Simulation summary

Compound	Symmetry	Case	Functional	Remark	Result	expt.
Sb4Se3Te3	Cm	hole transport	r²SCAN + spin-orbit coupling	The undoped crystal's own electrons and holes change the coefficient by 10 μV/K or more up to 10¹⁸ per cm³ at 300 K, up to 10¹⁹ at 600 K and up to 10²⁰ at 900 K, and the second set's often at heavier doping and lower temperature too. Those values hang on the gap, and on giving electrons and holes the same relaxation time. r2SCAN usually makes a gap too narrow. HSE06 gives these bands a gap of 0.06 eV	max. power factor/τ (T = 300 K) 19 ×10¹⁰ W/(m K² s); max. power factor/τ (T = 600 K) 42 ×10¹⁰ W/(m K² s); max. power factor/τ (T = 900 K) 58 ×10¹⁰ W/(m K² s)	-
beta-MoO3	P21/c	-	r2SCAN	-	percent change in lattice parameter a per 1% change in volume 0.29; Δb/b (%) per 1% ΔV/V 0.51; Δc/c (%) per 1% ΔV/V 0.20	-
hexagonal hafnium diboride	-	-	PBEsol + spin-orbit coupling	-	ħω_max 100 meV	-
magnesium vanadium oxide MgV3O8	C2/c	-	r²SCAN+U	-	energy above the convex hull 4 meV/atom; theoretical density 3.41 g/cm^3	MgV3O8 (orthorhombic): density = 3.39 g/cm³
MgO8S2Sr	R-3	evaluated at temperature T = 600 K	r2SCAN	-	lattice contribution to the thermal conductivity along a within one grain of size 100 nm 1.4 W/m-K; κL ∥ b (within one 100 nm grain) 1.4 W/m-K; grain-interior phonon thermal conductivity parallel to c at 100 nm grain size 0.94 W/m-K	-
delta-chromium	-	-	r2SCAN	-	ωp 3.8 eV; Fermi-surface rms of the electron group velocity 0.38 ×10⁶ m/s; electron–phonon coupling-weighted log-average phonon energy ħω_log 29 meV; coupling-weighted RMS phonon energy 31 meV; electron-phonon coupling constant λ times mean square phonon energy 270 meV²; phonon energy at which the cumulative electron-phonon coupling λ(ω) reaches half its total 31 meV	-
CuCoSnS4	Imma	-	r2SCAN	-	root-mean-square displacement of copper atoms along a at 298 K 0.097 Å; rms vibrational amplitude of Cu in the b direction at 298 K 0.112 Å; r.m.s. amplitude of thermal vibration of Cu along the c-axis at T = 298 K 0.101 Å; root-mean-square displacement of cobalt atoms along a at 298 K 0.067 Å; rms vibrational amplitude of Co in the b direction at 298 K 0.068 Å; r.m.s. amplitude of thermal vibration of Co along the c-axis at T = 298 K 0.065 Å	-
S2TeY2	Immm	conduction-band electrons	r²SCAN + spin-orbit coupling	-	Seebeck coefficient (1e+18 cm⁻³ doping, 300 K) -513 μV/K; Seebeck coefficient (1e+19 cm⁻³ doping, 300 K) -322 μV/K; Seebeck coefficient (1e+20 cm⁻³ doping, 300 K) -159 μV/K; Seebeck coefficient (1e+21 cm⁻³ doping, 300 K) -61 μV/K	-